Simulation summary

rev-vdW-DF2 run on dissociation of adsorbed HCHO into CH2* and O* on Ru(0001) bearing 1.3 hexafluoroacetylacetonate per nm², 1.59 nm² cell, hfac: hexafluoroacetylacetonate (remark: this method missed its lab check on clean surfaces' barriers; any barrier to entering the layer is left out) finished: TS energy vs. gas-phase reactant = -0.57 eV
PBEsol (partly with r2SCAN force constants) + T-matrix and Boltzmann transport run on AlSb in F-43m, Mg interstitial, defect charge +2, carrier-phonon scattering not included (remark: the same calculation in r2SCAN missed its lab check on dopants that give free carriers; the defect's scattering is probably a little low) finished: κph (T = 300 K, n_def = 1 × 10¹⁷ cm⁻³) = 40.7 W/mK, 300 K lattice thermal conductivity at a defect density of 1E18 cm-3 = 40.5 W/mK, κ_lat(300 K) at a defect concentration of 1×10¹⁹ cm⁻³ = 38.6 W/mK, phononic thermal conductivity at room temperature with 1 × 10²⁰ defects per cubic centimeter = 28.8 W/mK, 300 K lattice thermal conductivity at a defect density of 1E21 cm-3 = 14.0 W/mK
r2SCAN+rVV10 run on HCl-covered GaAs(110) (6.7 HCl/nm², initially bare), cell area 1.35 nm² (remark: a rebuilt layer, which a real surface needn't reach) finished: initial-state mean Bader charge of the surface gallium atoms that go on to bond 1 added Cl = 0.70 e, mean atoms-in-molecules (AIM) Bader charge after the modification for surface Ga having 1 added Cl in its coordination shell = 1.03 e, ⟨d(Ga–As)⟩ of the intact back bonds before modification for surface Ga bonded to 1 of the added Cl atoms = 2.438 Å, average backbond length to As after the modification for surface Ga bound to 1 of the added Cl (intact backbonds only) = 2.432 Å
LAK on r2SCAN geometries run on F-43m ZnSe containing 6.9×10²⁰ cm⁻³ of Br_Se defects (3.12% of Se sites), periodically repeated neutral dopants, lattice constants fixed at the undoped r2SCAN values, no SOC (remark: not checked against measurements) finished: rms electron–defect scattering matrix element of the dopant multiplied by supercell volume Ω, for q = 0.55 Å⁻¹ at 1.38 eV from the conduction band edge = 32 eV Å³
DFT-HSE06 run on interstitial H in amorphous In-Sn oxide (In:Sn = 5:1), mean over sites (remark: a learned potential made the glass; not checked against measurements; the RPA puts such levels lower in energy; some of its traps are shallow in r2SCAN, and may ionise in a larger cell) finished: (1+/1-) CTL below the CBM = -1.21 eV, (+1/-1) charge transition level below the conduction band minimum, after any downhill hop in each charge state = -1.21 eV
HSE06 ΔSCF on r2SCAN+rVV10 geometries run on OH-terminated m-HfO2(001) (7.6 bridging OH nm⁻²), Hf atom (in C4H12HfN2; bonded to 2 N, and to 3 O of the surface) of the adsorbed product of the step O-H* + O-Hf(NMe2)3* → (O)2Hf(NMe2)2* + HNMe2 (earlier: Hf(NMe2)4 binds at O-H and loses NMe2 as HNMe2), surface coverage 0.95 nm⁻² (remark: its lab check passed, but had no case like this; the product may have lower forms; less sure for a transition metal in a compound) finished: ΔBE(Hf 4f7/2) vs. the substrate peak = -0.51 eV
DFT (LDA) run on monolayer of Ga2SeTe2 adopting the α-In2Se3 structure, layer sequence Te–Ga–Se–Ga–Te from top to bottom, in a form with both metals fourfold, on the polar form's lattice (remark: not checked against measurements; the gap closes away from the polar form, so it's sensitive to the k-mesh) finished: E − E_polar = -8.04 meV per 5-atom cell
DD-PBE0 run on Cl interstitial in amorphous InGaZnO4 (cooling rate 270 K/ps) (remark: a learned potential made the glass; not checked against measurements; a lower hop is often missed; one hop doesn't show how mobile it is) finished: site-to-site standard deviation of the lowest single-hop migration barrier of Cl in charge state -1 = 0.52 eV
binary-encounter-Bethe (BEB) theory on G0W0 levels//ωB97X-D3(BJ) run on gaseous SiH2ClBr, name: bromochlorosilane (remark: not checked against measurements) finished: electron collisional ionisation rate coefficient in a Maxwellian plasma with kT_e = 2 eV = 2.3e-16 m³/s, electron collisional ionisation rate coefficient in a Maxwellian plasma with kT_e = 3 eV = 2.2e-15 m³/s, electron collisional ionisation rate coefficient in a Maxwellian plasma with kT_e = 5 eV = 1.6e-14 m³/s, electron collisional ionisation rate coefficient in a Maxwellian plasma with kT_e = 10 eV = 8.4e-14 m³/s
ωB97X-D3(BJ) run on gas-phase ligand exchange Cu(P(CH3)3)Cp + AlCl3 → Cu(P(CH3)3)Cl + AlCpCl2 finished: d(Cu-C) for the reacting bond of reactant 1 = 2.22 Å, Cu–C Mayer bond order in the first reactant (reacting bond) = 1.34, Hirshfeld charge q_Cu in reactant 1 = 0.28 e, d(Al–Cl) of the reacting bond in the second reactant = 2.07 Å, Mayer bond order of the second reactant's reacting aluminum–chlorine bond = 1.27, Hirshfeld (stockholder) charge of aluminum in the second reactant = 0.54 e
rev-vdW-DF2 run on hydroxylated (101) face of α-cristobalite SiO2 with 4.9 OH nm⁻² present as single silanols, band of the bend of OH bonded to Si (the lower in wavenumber of 2 such; 2 modes per cell) at the reacting site before the step Ta-O-H* + HfCl4 → Ta-O-HfCl3* + HCl (earlier: TaCl5 binds at O-H and loses Cl as HCl, then H2O replaces the grafted group's Cl with OH, releasing HCl (four times)), simulation cell of 1.6 nm² (remark: such values missed their lab check in r2SCAN+rVV10) finished: intensity-weighted mean harmonic frequency = 991 cm^-1
DFT-PBEsol run on diffusion of the pair of substitutional Ni and a vacancy on Ru sites in bulk CsCl-type RuAl (remark: not checked against measurements) finished: E_mig = 2.25 eV
LDA on r2SCAN+rVV10 geometries run on substrate-free HfO2 film 6 cation layers thick, cut parallel to the (001) plane of the monoclinic P21/c crystal, 2×1 cell, bare, 2 In on Hf sites and 1 O vacancy per 53 Å² cell, dopants in the outermost cation layer (remark: not checked against measurements) finished: In solution energy with bixbyite In2O3 as the In source and monoclinic HfO2 as the sink = -0.117 eV per In, ΔE_vac(doped) − ΔE_vac(undoped) with ΔE_vac taken as dopant-side face minus far face = -0.05 eV
DFT-HSE06 run on amorphous HfO2 on amorphous SiO2, O atom (bonded to 2 Si at 1.65 to 1.72 Å and 1 Hf at 2.40 Å; 3.5 Å from the defect's centre; 1.5 Å into the amorphous SiO2 from the interface) at interstitial H (charge +1; 0.9 Å into the amorphous SiO2 from the interface) in a stack (remark: one small model of the interface) finished: ground-state intrinsic atomic orbital (IAO) charge on the oxygen atom = -0.88 e
HSE06 on r2SCAN geometries run on a-In-Ga-O (cation ratio In:Ga = 1:2), Ga atom (bonded to 4 O; 3.19 Å from the defect) at an O vacancy holding two H (charge +2; as one H on metal and a hydroxyl; the missing O was bonded to 2 In and 1 Ga; nearest metals Ga at 1.9 Å, In at 2.7 Å, Ga at 3.0 Å, Ga at 3.2 Å and In at 3.4 Å) (remark: such values missed their lab check; a learned potential made the glass) finished: ⁷¹Ga QCC (C_Q) = 13.6 MHz
PBEsol on r2SCAN+rVV10 geometries run on short-circuited Ag(001)/KNbO3(001)/Ag(001) capacitor with a tetragonal P4mm film, 17 cation planes thick, ending in NbO2, fcc Ag strained to fit the film, started as one domain, polarity named as it started (remark: the same calculation in HSE06 missed its lab check; the film split into two opposed domains, so its polarization and field are only means; sensitive to the k-mesh; carriers spilled into the film in r2SCAN+rVV10, so barriers and fields reflect a pinned band edge, not the interface; rough, as the potential in the film isn't linear) finished: n-type Schottky barrier with polarisation pointing away from the interface = -0.50 eV, electron SBH at the interface on the head side of the polarization vector = -0.46 eV, hole barrier height for polarization directed away from the interface = 2.01 eV, Schottky barrier for holes ΦBp (P toward the contact) = 1.97 eV
rev-vdW-DF2 run on adsorbed CH2CH2OH on Me-amd-precovered (2.5 nm⁻²) Rh(111), 1.57 nm² cell, Me-amd: N,N'-dimethylacetamidinate finished: shortest C-Rh distance (adsorbate C, surface Rh) = 2.11 Å, shortest O-Rh distance (adsorbate O, surface Rh) = 2.30 Å, max. C-H bond length (adsorbate) = 1.11 Å, intramolecular C–C bond length of the adsorbed species = 1.51 Å, d(C–O) in the adsorbate = 1.45 Å, d(O–H) in the adsorbate = 1.00 Å
DFT-r2SCAN run on non-crystalline In–Ga–Zn oxide with [In]:[Ga]:[Zn] = 1:1:2, Ga atom (neighbours O at 1.81, 1.82 and 1.86 Å; nearest metal Ga at 2.85 Å; 1.98 Å from the defect) with the most spin in its sphere at an O vacancy with one H 3.4 Å away (charge 0; as H on metal; the missing O was bonded to 2 Ga and 1 Zn; the metals nearest to the vacant site are Ga at 1.3 Å, Ga at 2.0 Å, Zn at 2.6 Å, Zn at 3.1 Å and Zn at 3.4 Å) (remark: not checked against measurements; a learned potential made the glass; this method's Ga and In couplings were 30 to 70% too small in two measured radicals; the isotropic part lacks core polarization; this form is never the stable one in HSE06) finished: a_iso for ⁶⁹Ga = 1064 MHz, principal value of A(⁶⁹Ga) with the smallest magnitude = 998 MHz, principal ⁶⁹Ga HFCC (middle in magnitude) = 1001 MHz, ⁶⁹Ga hyperfine principal value (largest in magnitude) = 1193 MHz
r2SCAN+rVV10 run on a single Na adatom on bare θ-TaN(0001), ending in Ta (remark: this method missed its lab check on metal adatoms; the program warned about an electronic state; the slab's magnetism may be an artefact) finished: adatom binding energy relative to the free atom (negative = bound) = -2.586 eV
r2SCAN+rVV10 run on wurtzite Al0.67Sc0.33N co-doped with Hf on 8.33% of cation sites and C on 8.33% of anion sites, zero stress, single Al28Sc16Hf4C4N44 SQS, homogeneous polarization switching via the nonpolar h-BN-like phase finished: mean anion shift relative to the cation sublattice = 0.886 Å, mean effective charge of an anion over its switching displacement = -3.11 e
LAK on r2SCAN geometries run on a-Ga-Zn-O (cation ratio Ga:Zn = 2:1), Ga atom (bonded to 4 O at 1.85 to 1.89 Å), non-defective cell, melt-quench realization 8 (remark: such values missed their lab check; a learned potential made the glass) finished: ⁷¹Ga QCC (C_Q) = 13.8 MHz
PBEsol ΔSCF on r2SCAN+rVV10 geometries run on a-Ta2O5 (4.7 OH/nm²), C atom (bonded to 2 O and C) of intact adsorbed acetic acid, surface coverage 0.79 nm⁻² (remark: not checked against measurements; one small patch, and a learned potential made the glass; the surface is metastable, as it has a lower form; at best metastable, as a reacted form is lower; less sure, as electrons probably drifted into a level that the hole pulls down) finished: ΔBE(C 1s) vs. C bonded to 2 O and C in AcOH(g) = -1.18 eV
HSE06 on r2SCAN+rVV10 geometries run on γ-InSe (R3m) doped with P on 3.12% of the Se sites (5.3×10²⁰ cm⁻³), bulk, neutral dopants in a periodic supercell, site with 3 In neighbors below the layer midplane (along z), pristine r2SCAN+rVV10 lattice constants, 3m site symmetry, SOC neglected (remark: not checked against measurements; another form is close in energy, and other methods may prefer it) finished: EF depth below EV (undoped host in the RBA, same hole density p) = 0.320 eV, D(EF) for rigid bands of the pure host at matched hole density = 2.8e+21 per eV per cm³
HSE06 ΔSCF on r2SCAN+rVV10 geometries run on NH2/H-terminated AlN(10-10) (one NH2 on each top-layer Al, one H on each top-layer N), C atom (in C9H17N2Zr; bonded to 3 H and N; one of 4 alike) of the adsorbed product of the step N-H* + ZrCp(NMe2)3 → N-Zr(C5H5)(NMe2)2* + HNMe2, surface coverage 1.08 nm⁻² (remark: its lab check passed, but had no case like this; the product may have lower forms) finished: C 1s core ionization energy (relative to the vacuum level of the surface with no adsorbate, calibrated using one experimental peak) = 289.44 eV
HSE06-D3(BJ)//r2SCAN+rVV10 run on non-crystalline ZrF4, reaction Zr(hfac)3* + F* → Zr vacancy + ZrF(hfac)3(g) at a top Zr atom (originally bonded to 6 F), cell area 1.39 nm² (remark: not checked against measurements; a state may be metastable; crowded by its periodic images; one site of one small amorphous model) finished: energy to desorb the etch product = 1.89 eV
LDA on r2SCAN+rVV10 geometries run on Pb replacing Ba at the 180° (100) DW in tetragonal-phase BaTiO3, biaxially clamped to SrTiO3 along a and b, defect charge state 0, located at (0, 0, 0) of the paraelectric parent cell, periodic wall area 65 Å² per defect, wall moved without bending (remark: not checked against measurements; the defect partly reverses its neighbours; may not be converged with the cell's length) finished: activation energy for the domain wall to step through the defect (easier direction) = 0.312 eV, harder-direction activation barrier for a domain-wall step across the defect = 0.457 eV, Ea for domain-wall motion past the defect (overall, easy direction) = 0.457 eV, ΔE_barrier for the DW to pass the defect, overall, harder direction = 0.458 eV
HSE06 on r2SCAN geometries run on amorphous In-Ga-Zn oxide (In:Ga:Zn = 4:1:1), In atom (bonded to 5 O; 1.79 Å from the defect) at an O vacancy with one H 3.5 Å away (charge -1; as H on metal; the missing O was bonded to 2 In and 1 Ga; the metals nearest to the vacant site are In at 1.7 Å, In at 1.8 Å, In at 2.1 Å, In at 3.0 Å and In at 3.6 Å) (remark: such values missed their lab check, which had only other elements; a learned potential made the glass; it may ionize in a larger cell; metals trap two of the electrons, and in HSE06 such forms are almost never as stable as charge +1) finished: ¹¹⁵In nuclear quadrupole coupling constant (C_Q) = 129 MHz
HSEsol run on rutile GeO2 in P42/mnm, complex formed by substitutional Ga on the Ge site and substitutional Ga on the Ge site, lowest formation energy configuration for each q (remark: the supercell may bias an open shell's anisotropy; not checked against measurements) finished: algebraically smallest eigenvalue of Pij, the elastic dipole tensor, in the 0 charge state (positive if the crystal expands) = 2.2 eV, median of the three elastic dipole tensor eigenvalues for the defect with charge 0 (positive when the crystal tends to expand) = 14.9 eV, maximum eigenvalue of the elastic dipole tensor Pij for q = 0 (positive = expansive) = 19.3 eV
PBE0-D3(BJ)/SMD//B3LYP-D4 with no outer waters run on [Cu(H2O)4]⁺(aq) + C7H3NO4²⁻(aq) ⇌ [Cu(C7H3NO4)(H2O)]⁻(aq) + 3 H2O, ligand, in any protonation state: dipicolinate (remark: the same calculation in ωB97M-V/SMD missed its lab check; the method's mean absolute error on like measurements is 10.0 log units) finished: log10 K_assoc at T = 25 °C = 14.6
r2SCAN+rVV10 run on clean Ir(100) surface after uptake of 20.4 O atoms/nm², cell area 1.18 nm² (remark: a rebuilt layer, which a real surface needn't reach; r2SCAN+rVV10's magnetism here may be an artefact; this coverage is unstable against its neighbours, or a lower structure was missed) finished: initial-state mean Bader charge of the surface iridium atoms that go on to bond 1 added O = 0.03 e, mean atoms-in-molecules (AIM) Bader charge after the modification for surface Ir having 1 added O in its coordination shell = 0.30 e, average initial length of the Ir–Ir back bonds left unbroken by the modification, for surface Ir atoms that bond to 1 added O = 2.699 Å, mean Ir–Ir back-bond length after modification, intact back bonds of surface Ir bonded to 1 added O = 2.705 Å
RPBE run on single Sn adatom on clean NiSi(010) (Pnma setting with b as the shortest axis) (remark: the same calculation in r2SCAN+rVV10 missed its lab check on barriers; probably depends on the cell's size; the thin slab distorts; the surface is metastable, as it has a lower form) finished: minimum activation energy for surface diffusion by hopping = 0.589 eV, surface migration energy by the hopping mechanism, second easiest direction = 0.697 eV
LAK on r2SCAN geometries run on a-In-Zn-O (cation ratio In:Zn = 1:1), O atom (bonded to 3 In; to 4 In without the defect; 3.43 Å from the defect) at interstitial H (charge -1; as a hydroxyl; nearest metals In at 2.5 Å, In at 2.5 Å, In at 2.7 Å, Zn at 2.8 Å and In at 2.9 Å) (remark: such values missed their lab check; a learned potential made the glass; it may ionize in a larger cell; metals trap two of the electrons, and in HSE06 such forms are almost never as stable as charge +1) finished: NQCC C_Q for ¹⁷O = 3.42 MHz